When HfMg4O8Si (space group C2/m) (at p = 8 GPa) is calculated with DFT-PBE, the cell volume per atom is 10 Å³/atom.